Computed values

| Formula | Symmetry | Method | Result |
|---|---|---|---|
| tetragonal Mg12Sr | No. 139 | r2SCAN | field gradient Vzz (Sr) 0.62 ×10²¹ V/m²; field gradient's asymmetry (Sr) 0.00; quadrupole coupling size (Sr) 4.56 MHz; highest NQR line (Sr) 0.760 MHz |
| AcI2F | R3m | r2SCAN+rVV10 | field gradient Vzz (Ac) 23.8 ×10²¹ V/m²; field gradient's asymmetry (Ac) 0.00; field gradient Vzz (F) -4.61 ×10²¹ V/m²; field gradient's asymmetry (F) 0.00 |